Crystal & Space group & Case & Functional & Remark & Result \\
\hline
Fe2PtNi9 & P4/mmm & - & PET-OMat-S (machine-learned potential) & - & bulk modulus 186 GPa \\
Mo2 Re1 S5 Se1 & Cm, #8 & two-dimensional structure, layer count 1 & PBE+D3(BJ) & doubtful & work function 4.4 eV \\
Al$_3$GaSb$_3$Bi & Pmm2 & - & PBEsol & - & formation energy -0.1 eV per atom \\
WVO$_4$ & Cmmm & (100) surface, film 10.0 angstroms in thickness & PBE & - & work function 4.6 eV \\
Sn$_2$Si$_3$Ge$_4$C & P3m1 & - & PBEsol & - & computed band gap 0.0 eV \\
Zn$_5$S$_2$Se$_2$Te & Imm2 & (100) surface, film 6.0 angstroms in thickness & r2SCAN & - & surface energy 0.4 J/m² \\
Si2CGe & R3m & (11-20) surface, 6.9 Å film & PBEsol & doubtful: it includes the strain energy of another functional's geometry & surface energy 0.7 J/m² \\
In$_5$P$_3$Sb$_2$ & Imm2 & (100) surface, film 4.3 angstroms in thickness & r2SCAN & - & mean distance to the nearest neighbour 2.558 Å; distance between the film's outermost nuclei 3.242 Å; shortest distance between two atoms 2.489 Å \\
NaLiNb$_2$Br$_{12}$ & Pc & freestanding sheet, 1-layer & LDA & - & ionization potential 6.7 eV \\
Sn$_3$GeSe$_8$ & C2/m & - & PBE+D3(BJ) & - & density of states within about 0.4 eV of the Fermi level 0.175 states/eV per atom \\
Ta$_2$WMo$_2$ & Fmmm & (010) surface, film 6.8 angstroms in thickness & LDA & doubtful: it includes the strain energy of another functional's geometry & surface energy 3.4 J/m² \\
PbAl$_2$HfO$_6$ & P$\bar{3}$m1 & (11$\bar{2}$0) surface, film 5.2 angstroms in thickness & LDA & - & ionization potential 5.1 eV \\